Simulation summary

ordered Si<sub>0.5</sub>Ge<sub>0.5</sub>N (Pmn2<sub>1</sub>); r²SCAN; density: 3.939 g cm⁻³; average nearest-neighbor distance ⟨d<sub>NN</sub>⟩: 1.751 Å; a-axis length: 2.965 Å; unit-cell parameter b: 4.923 Å; length of lattice vector c: 7.436 Å; mean Si–neighbor distance (3 nearest neighbors): 1.729 Å